First-principles data

Q: What does HSE06 give for Bi on Si's site in 4H-SiC [P63mc] (4H polytype, hexagonal (h) Si site, charge +1) (remark: from a small supercell, whose images affect the defect strongly)?
A: The d(Bi–C) for the 3 closest C atoms is 2.12 Å, the k_stretch(Bi–C) for the 3 nearest C atoms is 14.4 eV/Å², the d(Bi–C) for the 4th nearest C atom is 2.14 Å and the Bi–C stretching force constant for the 4th nearest C atom is 13.4 eV/Å².

Task: estimate the r2SCAN result for interstitial Ru in monoclinic ZrO2 [P21/c] (remark: the spin is unsure; a lower state may be missing).
Answer: number of unpaired electrons in the +4 charge state 2, number of unpaired electrons in the +3 charge state 1, number of unpaired electrons in the +2 charge state 0.0, number of unpaired electrons in the +1 charge state 1, number of unpaired electrons in the 0 charge state 0.0 and number of unpaired electrons in the -2 charge state 0.0

Task: estimate the rev-vdW-DF2//r2SCAN+rVV10 result for adsorbed NF₃ on alpha-cristobalite SiO₂(101), 4.9 single SiOH/nm² (adsorbed without dissociation, 0.61/nm²) (remark: the same calculation in r2SCAN+rVV10 missed its lab check).
Answer: adsorbate binding energy Eb (more negative = stronger binding) -0.18 eV

Task: estimate the ωB97M-V//ωB97X-D3(BJ) result for gaseous SnH3(SiMe3) (name: trihydrido(trimethylsilyl)tin) (remark: not checked against measurements; the ion is at best metastable).
Answer: EA_ad -0.43 eV and first VDE of the corresponding monoanion 0.83 eV

Task: estimate the r2SCAN+rVV10 result for fluorinated monoclinic HfO₂ (001) surface with 7.6 F in bridging sites per nm², after 1.9 HF per nm² adsorbed (1.05 nm² supercell) (remark: from a provisional projection; the starting surface has a lower form).
Answer: average F–Hf ICOHP of added F bonded to 1 Hf -6.51 eV and average covalent bond order ICOBI between F and Hf for newly added F bonded to 1 Hf 0.75

Task: estimate the r2SCAN+rVV10//rev-vdW-DF2 result for TaNI₂* dissociation to TaNI* + I* over ε-TaN(101̄1) with N termination (remark: the same calculation in rev-vdW-DF2 missed its lab check; an earlier saddle may be higher).
Answer: activation energy from the adsorbed reactant 0.08 eV

Q: What does PBE0-D3(BJ)/SMD//B3LYP-D4 give for the aqueous Ga–P oxidation reaction between Br₂ and the Ga(OH)₂(H₂O)–PH₂ molecular cluster model of GaP (stepwise oxidative pathway, 1 M etchant, 3 added explicit waters) (remark: this method missed its lab check; includes the metal's uptake of water; the metal may hold too few waters)?
A: The ΔG of the reactant complex vs. separated reactants (25 °C) is 1.1 kJ mol⁻¹, the Gibbs energy of the first intermediate relative to the separated reactants (with the bond whole and no new group other than water on the metal after the oxidant has split, 25 °C) is -147.3 kJ/mol, the Gibbs energy of the second intermediate relative to the separated reactants (with the bond whole and no new group other than water on the metal after the oxidant has split, 25 °C) is -171.6 kJ/mol, the Gibbs energy of the third intermediate relative to the separated reactants (with the bond whole and a new group other than water on the metal after the oxidant has split, 25 °C) is -175.1 kJ/mol, the ΔG(TS4) vs. separated reactants (Ga–P cleavage, 25 °C) is -162.8 kJ mol⁻¹ and the ΔG(separated reactants → product complex) at 25 °C is -276.7 kJ mol⁻¹.

Q: What does PBEsol give for Cu on the Al sublattice at the metastable structure of the Σ5 (310)[001] symmetric tilt boundary in θ-CuAl₂ (antisite areal density 1/0.91 nm⁻²) (remark: not checked against measurements)?
A: The solute segregation energy to the energetically preferred site from a substitutional site in bulk CuAl₂ (negative if bound) is -0.80 eV.

Task: estimate the RPBE//rev-vdW-DF2 result for the reaction SiF* → F* + Si* on Ni/Si-terminated NiSi(010) (axes b < a < c) (remark: not checked against measurements).
Answer: ΔrE for separately adsorbed species 0.11 eV

Q: What does rev-vdW-DF2 give for CH₂CHC adspecies on the Si termination of NiSi₂(111)?
A: The shortest C–Si bond length between adsorbate and surface is 1.80 Å, the shortest C–Ni bond length between adsorbate and surface is 2.02 Å, the r_max(C–C), adsorbate-internal bonds is 1.50 Å and the longest intra-adsorbate C-H bond length is 1.11 Å.

Task: estimate the r2SCAN-D4/SMD//B3LYP-D4 result for HF attack on the [BF(OH)₂-OH]⁻ ion in water with cleavage of its B-O bond (extra explicit H2O: 3, etchant: 1 mol/L, mechanism: dissociative) (remark: this method missed its lab check).
Answer: overall free-energy barrier ΔG‡ (25 °C, largest climb from the reactants or any earlier minimum) 32.4 kJ mol⁻¹ and log10 of the pseudo-first-order Eyring rate constant per bond in s⁻¹ at 25 °C and 1 mol/L etchant 7.1

Task: estimate the r2SCAN result for an O atom (of a hydroxyl; neighbours Ga at 1.85 Å (which has 4 O), Zn at 2.01 Å (5 O); H at 0.966 Å; 0.97 Å from the defect) at interstitial H (charge +1; as a hydroxyl; nearest metals Ga at 2.5 Å, Zn at 2.6 Å, Ga at 2.8 Å, Ga at 3.4 Å and Zn at 3.5 Å) in a-Ga-Zn-O (cation ratio Ga:Zn = 5:1) (remark: such values missed their lab check; a learned potential made the glass; includes a lasting rearrangement of the glass; the sign means little, as η is near 1).
Answer: electric quadrupole coupling constant C_Q of the O-17 nucleus -7.27 MHz and EFG tensor asymmetry 0.99

Q: What does transition-state theory on HSE06-D3(BJ)//r2SCAN+rVV10 give for the reaction O-H* + Ru(tmm)(CO)3 → O-Ru(CO)3(tmm·H)* (Ru(tmm)(CO)3 = tricarbonyl(trimethylenemethane)ruthenium) at a full inhibitor layer of acetylacetone (enol) (bound by Hacac + OH* → C5H7O2* + H2O; 2.8 per nm²) on Cu2O(100) with 5.6 bridging OH per nm² (a model of copper's native oxide) (1.43 nm² cell, gas at 10 Pa) (remark: not checked against measurements; a higher saddle may lie on the way; from a constrained structure, not a true saddle; the true top may be higher; with estimated vibrations)?
A: The log10 of the rate constant from the adsorbed state in s⁻¹ at 250 °C is -16.5.

Task: estimate the rev-vdW-DF2 result for Mg_Al in Al₃Ta(110) (Al termination, depth 1.1 Å) (remark: this method missed its lab check on pure metals).
Answer: energy to replace one aluminum atom with magnesium using the elemental solids as reservoirs 0.86 eV and E_seg (vs. equivalent site 4.0 Å deep, negative when this site is preferred) -0.06 eV

Q: What does HSE06 give for a pair made of Al incorporated on the Ga sublattice and a Zn-site vacancy in monoclinic InGaZnO₄ (IGZO) [P2/m] (Ga and Zn ordered in rows, charge -1, spin 1/2, about C1 symmetry, nucleus: O with 2 Ga at 1.87 to 2.15 Å and 2 Zn at 2.00 to 2.03 Å, 2.54 Å from the atom with the most spin) (remark: this charge is never the stable one)?
A: The p-projected spin magnetization within the atom's PAW sphere is 0.063 electrons.

Q: What does HSE06 give for missing O atom near the interface of amorphous HfO₂ with amorphous InGa₃Zn₂O₈ (0.7 Å into the amorphous InGa3Zn2O8 from interface 1, total charge 0, reaction: the O vacancy + H2 → 2 H on its cations) (remark: one path at one site in one model; an end point may not be fully relaxed; may include a change elsewhere in the stack; the products have a lower arrangement; not checked against measurements)?
A: The Ea,rev is 0.45 eV and the ΔE_rxn is 0.99 eV.

Q: What does LAK on r2SCAN geometries give for a Zn atom (bonded to 3 O; to 4 O without the defect; 3.21 Å from the defect) at interstitial H (charge -1; as a hydroxyl; nearest metals Zn at 2.4 Å, Zn at 2.5 Å, Zn at 2.5 Å, Zn at 2.6 Å and Zn at 2.7 Å) in a-In-Zn-O (cation ratio In:Zn = 1:5) (remark: such values missed their lab check; a learned potential made the glass; metals trap two of the electrons, and in HSE06 such forms are almost never as stable as charge +1; includes a lasting rearrangement of the glass)?
A: The C_Q (e²qQ/h) of ⁶⁷Zn is 9.1 MHz.

Task: estimate the r2SCAN result for the Σ21 (111) twist grain boundary in fcc Cu (remark: not checked against measurements).
Answer: W_sep 2.76 J m⁻²

Q: What does PBE0-D3(BJ)/SMD//B3LYP-D4 with 12 explicit outer waters give for C₄H₂O₄²⁻ binding to [Ru(H₂O)₆]³⁺ in water to give [Ru(C₄H₃O₄)(OH)(H₂O)₄]⁺ with release of H₂O (ligand, in any protonation state: maleate) (remark: the same calculation in ωB97M-V/SMD missed its lab check; the method's mean absolute error on like measurements is 2.2 log units)?
A: The log10 of the complex formation constant at 25 °C is 7.2.

Task: estimate the RPBE result for titanium-on-aluminum-site plus aluminum monovacancy pair in tetragonal Al₃Ti (titanium trialuminide) [I4/mmm] (D0_22 structure) (remark: the same calculation in r2SCAN missed its lab check on diffusion in compounds; its lowest form is Ti vacancy plus 2 × Ti on Al's site; uses lower magnetic states in which it wasn't relaxed).
Answer: in-plane migration energy Em (⊥ c) 1.37 eV, basal-plane diffusion activation energy Q, E_f + Em, stoichiometric composition at 300 °C 4.33 eV, saddle-point energy relative to the unreconstructed defect, in the basal plane 1.12 eV, Em along c 1.79 eV, c-axis diffusion activation energy Q, E_f + Em, stoichiometric composition at 300 °C 4.76 eV and migration barrier along the c axis relative to the lowest metastable state on the path 1.55 eV

Q: What does ωB97M-V/C-PCM//B3LYP-D4 give for the aqueous cleavage of the B-N bond of B(OH)2-NHB(NH2)2 (a cluster model of boron nitride) by F⁻ (3 extra explicit H2O, [etchant] = 1 M, associative pathway) (remark: this method missed its lab check; the change with temperature is unreliable)?
A: The log10 of the pseudo-first-order Eyring rate constant per bond in s⁻¹ at 80 °C and 1 mol/L etchant is -0.5.

Q: What does HSE06-D3(BJ)//r2SCAN+rVV10 give for the reaction AsCl3(g) → AsCl2* + Cl* (dissociative adsorption) at two neighbouring rebonded atoms at a step's foot (bare Si and bare Si) on stepped silicon (001)-(2×1) surface, rebonded SB edge structure, all other surface sites capped by H (4.73 nm² supercell) (remark: not checked against measurements)?
A: The E_ads of the unreacted molecule (negative = bound) is -1.72 eV and the E(product) − E(separated reactants) is -3.53 eV.

Q: What does B3LYP-D4/C-PCM give for the second intermediate in the aqueous cleavage of the Ge-O bond of Ge(OH)3-OSi(OH)3 (a cluster model of SiGe's oxide) by acid hydrolysis with H3O⁺ (3 further explicit waters, etchant at 1 mol/L, associative path; at this point: adduct)?
A: The Ge-O bond distance (bond to the leaving group) is 2.158 Å.

Task: estimate the RPBE on rescaled r2SCAN geometries result for a free-standing 0.62 nm diameter [001] nanowire of RhSi [Pnma] (14 atoms per repeat, as Rh7Si7).
Answer: DOS at EF 0.217 states/(eV atom)

Q: What does ωB97M-V//ωB97X-D3(BJ) give for gaseous Ni(allyl)⁺ (cation of: (allyl)nickel)?
A: The spin multiplicity of the lowest electronic state is 1.

Task: estimate the r2SCAN result for an O interstitial defect in monoclinic Al₇BN₈ [Cm] (chemically ordered alloy) (remark: the guest may have taken a host atom's site; this charge state isn't settled).
Answer: shortest O–Al bond length, q = +2 1.80 Å

Task: estimate the r2SCAN+rVV10 result for the ligand transfer F* + SiCl4 → Cl* + SiFCl3, which hands Cl to a top Ti atom (originally bonded to 4 O and 2 F) on fluorinated anatase TiO₂(101) at an F density of 10.3 per nm² (1.16 nm² supercell).
Answer: difference in zero-point energy between the transition state and the adsorbed state (TS minus adsorbed) 0.00 eV, ZPE correction to ETS (referenced to separated reactants) 0.01 eV, zero-point correction to the adsorption energy before reaction 0.01 eV and ΔE_ZPE for the reaction, from isolated reactants to isolated products 0.01 eV

Q: What does r2SCAN give for H_N at an a-type edge threading dislocation in hexagonal GaN (gallium nitride) [P6₃mc] (Burgers vector 1/3⟨11-20⟩, line along [0001], glide plane (1-100), core structure: 5/7 ring, one defect per 10.4 Å of line)?
A: The nearest-neighbor distance of H in bulk, q = +2 is 2.09 Å and the Löwdin atomic charge on H in the bulk (q = +2) is -0.15 e.

Q: What does transition-state theory on rev-vdW-DF2//r2SCAN+rVV10 give for WF6 adsorbed on a full inhibitor layer of acetic acid (bound by AcOH + OH* → C2H3O2* + H2O; 5.4 per nm²), less one molecule per cell, on amorphous Al2O3 with 7.2 OH per nm² (1.11 nm² cell, gas at 10 Pa) (remark: not checked against measurements; one patch of a glass that a learned potential made; the reference layer relaxed to a lower form; the slab has a lower form; with estimated vibrations)?
A: The log10 of the equilibrium fractional coverage by the intact molecule at 400 °C, ignoring reactions is -9.7.

Q: What does HSE06 on r2SCAN+rVV10 geometries give for a 5-layer stack of BN in Ab Bc Ca Bc Ca stacking (sites lettered from the bottom, anions in capitals) (remark: not checked against measurements)?
A: The M-valley conduction band edge Ec relative to the vacuum level on the upper side is -0.881 eV, the wavefunction weight on layer 1 from the bottom at the conduction band edge Ec is 8 %, the wavefunction weight on layer 2 from the bottom at the conduction band edge Ec is 22 %, the wavefunction weight on layer 3 from the bottom at the conduction band edge Ec is 48 %, the wavefunction weight on layer 4 from the bottom at the conduction band edge Ec is 17 % and the wavefunction weight on layer 5 from the bottom at the conduction band edge Ec is 5 %.

Task: estimate the optB88-vdW//r2SCAN+rVV10 result for the reaction aniline → C6H6N* + H* (by C-H scission) on Co(0001) (clean surface) (surface cell area 0.84 nm²) (remark: r2SCAN+rVV10 missed its lab check on barriers).
Answer: activation barrier from the adsorbed state 1.00 eV and ETS − E(separated reactants) -0.62 eV

Q: What does PW6B95-D3(BJ)//ωB97X-D3(BJ) give for the protolytic ligand substitution of WCl₅(g) with (CH₃)₃CNH₂(g) that produces W((CH₃)₃CNH)Cl₄(g) and releases HCl(g) (remark: the same calculation in ωB97M-V missed its lab check on transition metals' reaction enthalpies; strong spin-orbit coupling is left out)?
A: The ΔH of reaction at 298 K is -28.5 kJ mol⁻¹.